Calculated properties

Within DFT (r2SCAN), Ca2Pt6Sb [C2/m, monoclinic] is found to have an optical dielectric constant (real part, 633 nm) of -5.8 and a dielectric loss factor ε″ at 633 nm wavelength of 19.
Zr4Al3 [P6/mmm, hexagonal] was studied in DFT (r2SCAN), where its optical dielectric constant (real part, 633 nm) equals -4.3 and its dielectric loss factor ε″ at 633 nm wavelength equals 26.
Within DFT (r2SCAN), La3NiPt2Zn3 [P-62m, hexagonal] is found to have an optical dielectric constant (real part, 633 nm) of -5.1 and a dielectric loss factor ε″ at 633 nm wavelength of 14.
Within DFT (r2SCAN), CaRhIn6 [P4/mmm] is found to have an optical dielectric constant (real part, 633 nm) of -0.37 and a dielectric loss factor ε″ at 633 nm wavelength of 28.
Sc3Ni2Al4 [P-6] was studied in DFT (r2SCAN), where its optical dielectric constant (real part, 633 nm) equals -1.7 and its dielectric loss factor ε″ at 633 nm wavelength equals 24.
Pd3Cu2Ga [Cmmm, orthorhombic] was studied in DFT (r2SCAN), where its optical dielectric constant (real part, 633 nm) equals -6.3 and its dielectric loss factor ε″ at 633 nm wavelength equals 17.
L12 TmAl3 was studied in DFT (r2SCAN), where its optical dielectric constant (real part, 633 nm) equals 6.5 and its dielectric loss factor ε″ at 633 nm wavelength equals 35.
Ba2Au3InSn4 [P-4m2] was studied in DFT (r2SCAN), where its optical dielectric constant (real part, 633 nm) equals -0.36 and its dielectric loss factor ε″ at 633 nm wavelength equals 20.
MoMnIr6 [P4/mmm] was studied in DFT (r2SCAN), where its optical dielectric constant (real part, 633 nm) equals -3.2 and its dielectric loss factor ε″ at 633 nm wavelength equals 52.
La2Cu15Ag2 [R-3m, rhombohedral] was studied in DFT (r2SCAN), where its optical dielectric constant (real part, 633 nm) equals -9.3 and its dielectric loss factor ε″ at 633 nm wavelength equals 11.
Within DFT (r2SCAN), LaMgCoAl2 [P4/mmm, tetragonal] is found to have an optical dielectric constant (real part, 633 nm) of 11 and a dielectric loss factor ε″ at 633 nm wavelength of 19.
Within DFT (r2SCAN), MgAg6In [Amm2, orthorhombic] is found to have an optical dielectric constant (real part, 633 nm) of -18 and a dielectric loss factor ε″ at 633 nm wavelength of 6.5.